Calculated properties

| compound | symmetry | system | method | result |
|---|---|---|---|---|
| Hf<sub>5</sub>MoC<sub>6</sub> | C2/m | - | MVS | density of states N(E) averaged over approximately E<sub>F</sub> ± 0.4 eV 0.269 states/eV per atom |
| Ba<sub>4</sub>NiBiO<sub>8</sub> | Cmmm | - | SevenNet-0 (machine-learned potential) | lowest Γ-point phonon frequency excluding acoustic modes (imaginary reported as negative) 51.20 cm-1 |
| Mo<sub>5</sub>CrN<sub>6</sub> | C2/m | - | PET-OMat-S (machine-learned potential) | lowest Γ-point phonon frequency excluding acoustic modes (imaginary reported as negative) -185.7 cm-1 |
| anti-CdI2-type Ti2O | P-3m1 | -2% uniaxial strain along [1-100] | DFT (PBEsol) | density of states N(E) averaged over approximately E<sub>F</sub> ± 0.2 eV 0.364 states/eV per atom; average band velocity magnitude at E<sub>F</sub> 3.756 10⁵ m/s; strain-induced change in total energy 4.324 meV per atom; uniaxial stress (tension positive) -5.630 GPa |